Within SevenNet-0 (machine-learned potential), CdZn2As2 [P-42m] is found to have a lowest q = 0 optical phonon frequency ν_opt (minus sign if imaginary) of -73.25 cm⁻¹.
Zn₂NCl [P3m1] was studied in PBE+D3(BJ), where its lowest q = 0 optical phonon frequency ν_opt (minus sign if imaginary) equals 71.95 cm⁻¹.
Cd₂Ti [P6₃/mmc] was studied in SevenNet-0 (machine-learned potential), where its lowest q = 0 optical phonon frequency ν_opt (minus sign if imaginary) equals 13.86 cm⁻¹.
Cd₄AgAuLi₂ [R3m] was studied in PET-OMAD-S (machine-learned potential), where its lowest q = 0 optical phonon frequency ν_opt (minus sign if imaginary) equals 46.60 cm⁻¹.
Co3TlN [Pm-3m] was studied in PET-OMat-S (machine-learned potential), where its lowest q = 0 optical phonon frequency ν_opt (minus sign if imaginary) equals 132.1 cm⁻¹.
Within MACE-MPA-0 (machine-learned potential), PbSi₅ [P3m1] is found to have a lowest q = 0 optical phonon frequency ν_opt (minus sign if imaginary) of 56.22 cm⁻¹.
Zn₂CuO₃ [Imm2] was studied in SevenNet-l3i5 (machine-learned potential), where its lowest q = 0 optical phonon frequency ν_opt (minus sign if imaginary) equals 77.18 cm⁻¹.
Sr2ZrSnO6 [I4/m] was studied in PBEsol, where its lowest q = 0 optical phonon frequency ν_opt (minus sign if imaginary) equals -77.32 cm⁻¹.
Pb₄SSe₂Te [Cm] was studied in MACE-MPA-0 (machine-learned potential), where its lowest q = 0 optical phonon frequency ν_opt (minus sign if imaginary) equals 19.02 cm⁻¹.
Within r2SCAN, PtAs₂ [Pa-3] is found to have a lowest q = 0 optical phonon frequency ν_opt (minus sign if imaginary) of 106.5 cm⁻¹.
An ultrathin sheet of ZrS₂ (+0.75% uniaxial strain along a shortest lattice vector) was studied in WC, where its lowest q = 0 optical phonon frequency ν_opt (minus sign if imaginary) equals 155.6 cm⁻¹.
Ni₂LuSi₂ [I4/mmm] (-1% biaxial strain in the (001) plane) was studied in PBEsol, where its lowest q = 0 optical phonon frequency ν_opt (minus sign if imaginary) equals 142.7 cm⁻¹.
Within PBE, CdSiNSb [P3m1] is found to have a lowest q = 0 optical phonon frequency ν_opt (minus sign if imaginary) of 66.53 cm⁻¹.
LiIn2 [P-3m1] was studied in PBEsol, where its lowest q = 0 optical phonon frequency ν_opt (minus sign if imaginary) equals 39.34 cm⁻¹.
Li₂SiO₃ [Cmc2₁] (-2.4% biaxial strain in the (100) plane, other dimensions held) was studied in LDA, where its lowest q = 0 optical phonon frequency ν_opt (minus sign if imaginary) equals 214.7 cm⁻¹, its mean electronic dielectric constant ε_∞ equals 2.775 and its static refractive index n(0) averaged over directions equals 1.666. Experimentally, unstrained Li2SiO3 (Cmc21) has a refractive index of 1.584 (at 589 nm, least principal value).
Within PET-OMat-S (machine-learned potential), TaReAl10 [P312] is found to have a lowest q = 0 optical phonon frequency ν_opt (minus sign if imaginary) of 110.9 cm⁻¹.
Within PBEsol, InGa5P6 [P3m1] is found to have a lowest q = 0 optical phonon frequency ν_opt (minus sign if imaginary) of 40.57 cm⁻¹.
Within r2SCAN, A15 V₃As [Pm-3n] (+1% biaxial strain in the (110) plane) is found to have a lowest q = 0 optical phonon frequency ν_opt (minus sign if imaginary) of 149.0 cm⁻¹.
TiHfS₄ [P-3m1] (-1.2% uniaxial strain along [0001]) was studied in optB88-vdW, where its lowest q = 0 optical phonon frequency ν_opt (minus sign if imaginary) equals -45.06 cm⁻¹.
SnZn₂GeO₆ [R3] was studied in SevenNet-l3i5 (machine-learned potential), where its lowest q = 0 optical phonon frequency ν_opt (minus sign if imaginary) equals 108.0 cm⁻¹.
LuGdIn2 [Fm-3m] was studied in MACE-MPA-0 (machine-learned potential), where its lowest q = 0 optical phonon frequency ν_opt (minus sign if imaginary) equals 73.70 cm⁻¹.
HfWCTi [R3m] was studied in MACE-MPA-0 (machine-learned potential), where its lowest q = 0 optical phonon frequency ν_opt (minus sign if imaginary) equals 92.73 cm⁻¹.
MoW₂NbSi₈ [P2/m] was studied in PET-MAD-S 1.6 (machine-learned potential), where its lowest q = 0 optical phonon frequency ν_opt (minus sign if imaginary) equals 136.6 cm⁻¹.
Ag₃Cl₂Br [P-6m2] (on the lattice of Na3Cl2Br) was studied in PBE, where its lowest q = 0 optical phonon frequency ν_opt (minus sign if imaginary) equals -52.53 cm⁻¹.